DFT results

| crystal | space group | system | functional | remark | result |
|---|---|---|---|---|---|
| quartz (silica) | P3₂21, trigonal | hydrogen–germanium defect pair (Hᵢ–Ge_Si), net spin 0 μB at charge +1 and 1 μB at charge 0 | DFT-r2SCAN | it has rearranged away from the named sites; one charge is never the lowest (negative U); one vibration describes it poorly; the carrier changes its orbital on the way; from an extrapolated curve; such barriers missed their lab check, and real ones can be far lower | Marcus capture barrier (electron capture at charge +1) 0.03 eV; Marcus capture barrier (hole capture at charge 0) 0.04 eV |
| divanadium nitride | P3̄1m, trigonal | iron interstitial migration | RPBE on r²SCAN geometries | - | magnetic moment of Fe (at the transition state) 0 μB |
| H-free a-SiO_xC_y with 9 at.% C (cell composition Si₄₂C₁₀O₆₄) | - | reaction Si-O + H2S → Si-SH + H-O of one molecule with one Si-O bond, lowest found in a search over such bonds | r²SCAN+rVV10 | this method missed its lab check on reaction energies; the glass is a bond-switching model | reaction energy (from the free gas and the empty glass, negative if favourable) -0.90 eV |
| borophosphosilicate glass with three B and two P to 14 Si (modelled as Si28B6P4O75) | - | reaction B-O + H2S → B-SH + H-O of one molecule with one B-O bond, at one 1.36 Å bond picked for a low product, with the attacked B bonded to 3 O, and the leaving O to 1 B and 1 Si at an angle of 149° to the bond | r²SCAN on r²SCAN+rVV10 geometries | the same calculation in r2SCAN+rVV10 missed its lab check on reaction energies; the glass is a bond-switching model; other bonds change too | reaction energy (from the free gas and the empty glass, negative if favourable) 0.22 eV |
| Rh | Fm-3m | solute Mo on the (111) surface, unreconstructed, with the B step (close-packed, with a triangular microfacet), on the vicinal (332) surface with terraces 12.3 Å wide, one Mo per 8.0 Å of step, with Mo in place of a top-layer Rh atom at the step's foot | DFT-PBEsol | - | magnetic moment of Mo 0.0 μB |
| homogeneous gas reaction in which CoCl₂ and Al(C₂H₅)₃ swap ligands to yield Co(C₂H₅)Cl and Al(C₂H₅)₂Cl | - | - | collision-limit rate theory on PBE0-D3(BJ)//ωB97X-D3(BJ) | not checked against measurements; no saddle was found, and the real rate may be far lower; one step's saddle wasn't found in DFT; the pair may be trapped as a complex | log10 of an upper bound on the rate constant in cm³ molecule⁻¹ s⁻¹ (100 °C, high-pressure limit) -9.5; log10 of an upper bound on the rate constant in cm³ molecule⁻¹ s⁻¹ (200 °C, high-pressure limit) -9.5; log10 of an upper bound on the rate constant in cm³ molecule⁻¹ s⁻¹ (300 °C, high-pressure limit) -9.5; log10 of an upper bound on the rate constant in cm³ molecule⁻¹ s⁻¹ (400 °C, high-pressure limit) -9.4 |
| the Mo adatom on Mo/Si-terminated C11b MoSi2(110) | - | ideal cut | RPBE | the same calculation in r2SCAN missed its lab check on pure metals' adatoms; its lowest form is Mo on Si's site plus Si adatom; uses lower magnetic states in which it wasn't relaxed; this ideal face wouldn't be stable in equilibrium | migration barrier (along [-110]) 1.79 eV; migration barrier counted from the lowest metastable state on its path (along [-110]) 0.33 eV; migration barrier (across [-110]) 1.67 eV; migration barrier counted from the lowest metastable state on its path (across [-110]) 0.21 eV |
| amorphous In-Zn-O with In:Zn = 2:1 | - | O atom (bonded to 3 In; 3.06 Å from the defect) at an O vacancy holding one H (charge -1; as H on metal; the missing O was bonded to 3 In; nearest metals In at 1.7 Å, In at 1.9 Å, In at 2.2 Å, In at 3.3 Å and In at 3.7 Å) | DFT-r2SCAN | not checked against measurements; a learned potential made the glass; it may ionize in a larger cell; metals trap two of the electrons, and in HSE06 such forms are almost never as stable as charge +1; without the cell's charged background, about 0.2 eV higher per unit of positive charge; with the core hole its sign may differ | initial-state O 1s binding-energy shift (relative to its element's mean in the defect-free film) -0.20 eV; initial-state O 1s binding-energy shift (relative to the same atom without the defect) 0.20 eV |